Q: What does HISS give for N_O in a-InGaZnO4 (at an O site originally bonded to Zn at 1.97 Å, In at 2.06 Å, In at 2.20 Å, In at 2.21 Å) (remark: a learned potential made the glass; not checked against measurements, and a related check on crystals missed; a single hole may be bound too weakly; one site in one model)?
A: The (0/1+) level's depth below the conduction band minimum is 2.31 eV, the (1-/0) level's depth below the conduction band minimum is 1.48 eV, the (0/1+) level relative to the valence band maximum is 0.96 eV and the (1-/0) level relative to the valence band maximum is 1.79 eV.